Simulation summary

| formula | space group | method | result |
|---|---|---|---|
| MgZnPo2 | I-42d | r²SCAN | mass density 6.16 g/cc; energy above the lowest-energy combination of other phases 14 meV/atom; cohesive energy of the solid 2.41 eV atom⁻¹ |
| TaNiGa intermetallic | Cmcm, no. 63 | r2SCAN+rVV10 | mass density 12.53 g/cc; energy above the lowest-energy combination of other phases 5 meV/atom; cohesive energy of the solid 5.83 eV atom⁻¹; density of states at the Fermi level 0.59 per eV per atom |